MgRh2As in Fm-3m / r2SCAN / volume: 14.3 Å³/atom
TlBiTe2 in R-3m / HSE06 / calculated least direct gap: 0.68 eV
YbAg8 in I41/amd / r2SCAN / magnetic moment: 0.00 μB/atom
calcite-type gallium borate in R-3c / HSE06 / calculated band gap: 6.26 eV